Calculated properties

The band of the wag of CH2 bonded to C and three Mo (mixed with the wag of CH2 bonded to C and two Mo; one mode per cell) at the reacting site after the step Et* → CH2=CH2* + H* (earlier: Et is adsorbed alone) on bare molybdenum (110) substrate (simulation cell of 1.1 nm²) was studied in r2SCAN+rVV10 (remark: such values missed their lab check in r2SCAN+rVV10; the product may have lower forms), where its harmonic vibrational frequency equals 1090 cm-1 and its harmonic frequency with H replaced by D equals 844 cm-1. One H2O molecule in non-crystalline ZrSiO<sub>4</sub> (at one cell's bottleneck, in a ring of 4 Zr, 3 Si and 7 O atoms, centred 1.6 Å from the nearest atom of the undisturbed glass, closest contact H to O 1.71 Å) was studied in PBE0-D3(BJ) on r2SCAN+rVV10 geometries (remark: not checked against measurements; a learned potential made the glass; for the intact gas, which may also react with the glass), where its E<sub>TS</sub> − E<sub>gas</sub> for permeation (TS: highest point of the easiest path through the glass, gas: free-gas reference state) equals 0.66 eV and its percolation barrier for diffusion through the glass, measured from the deepest site equals 1.95 eV. An O atom (bonded to 2 Ga and 1 Zn; 2.80 Å from the defect) at two interstitial H from a split H2 (charge 0; as one H on metal and a hydroxyl; the metals nearest to either H are Zn at 1.6 Å, Ga at 2.4 Å, Zn at 2.5 Å, Ga at 2.6 Å and Zn at 2.7 Å) in low-density non-crystalline InGaZnO<sub>4</sub> (mass density 5.53 g/cm³) was studied in LAK on r2SCAN geometries (remark: such values missed their lab check; a learned potential made the glass), where its electric quadrupole coupling constant C_Q of the O-17 nucleus equals -4.74 MHz. (111) cleavage through a layer of substitutional Ru on Cu sites in Cu [Fm-3m] (18.09 Ru atoms/nm² (1 per primitive in-plane cell), charge-neutral supercell, cleavage plane between atomic layers 2.06 Å apart, Ru in the crystal prior to cleavage) was studied in DFT-r2SCAN, where its Bader charge on Ru equals -0.08 e, its closest Ru–Ru separation equals 2.527 Å and its elongation along the sheet normal equals 0.29 Å. gaseous AlCl(AsH3) (name: (arsine)chloroaluminium) was studied in binary-encounter-Bethe (BEB) theory on G0W0 levels//ωB97X-D3(BJ) (remark: not checked against measurements), where its total EI cross section (70 eV) equals 12.8 Å², its total EI cross section (100 eV) equals 11.7 Å², its total EI cross section (200 eV) equals 8.48 Å², its total EI cross section (500 eV) equals 4.64 Å² and its total EI cross section (1000 eV) equals 2.73 Å². Within DFT-r2SCAN, interfacial Pd in Mo(110)/bcc Ta(110) matched in a coincidence cell (area per solute 0.63 nm², surface cell ratio 9:8, relative rotation 19.5°, residual Ta strain 1.1% / 1.1%) (remark: not checked against measurements; an idealized interface, with no sites tried inside the Ta; an atom of the conductor has entered the other material) is found to have a solute free-surface segregation energy, Mo fracture surface vs bulk Mo substitutional site (negative if favourable) of -2.42 eV. the bond-breaking step that turns adsorbed SiH<sub>2</sub>I<sub>2</sub> into adsorbed SiH<sub>2</sub>I plus iodine adatom on Si/Ti-terminated Ti<sub>5</sub>Si<sub>3</sub>(0001) was studied in r2SCAN+rVV10//rev-vdW-DF2 (remark: the same calculation in rev-vdW-DF2 missed its lab check; run without spin, with rev-vdW-DF2's change with spin added; the program warned about an electronic state; an adsorbate has partly split; it probably has a faster way to split), where its activation energy from the adsorbed reactant equals 0.32 eV. An O atom (neighbours Ga at 1.82 Å (which has 3 O), Ga at 1.87 Å (4 O), Zn at 2.04 Å (4 O); 1.71 Å from the defect) at an O vacancy holding one H (charge 0; as H on metal; the missing O was bonded to 2 Ga and 1 Zn; nearest metals Ga at 1.7 Å, Zn at 2.0 Å, Ga at 2.3 Å, Zn at 3.2 Å and Ga at 3.3 Å) in a-InGaZnO (In:Ga:Zn = 1:3:6) was studied in DFT-r2SCAN (remark: not checked against measurements; a learned potential made the glass; this form is never the stable one in HSE06), where its ¹⁷O Fermi contact term equals -28.3 MHz, its ¹⁷O hyperfine coupling A<sub>xx</sub> (smallest-magnitude principal value) equals -16.1 MHz, its ¹⁷O HFC tensor principal value of intermediate magnitude equals -16.3 MHz and its largest-magnitude principal component of the oxygen-17 hyperfine interaction equals -52.6 MHz.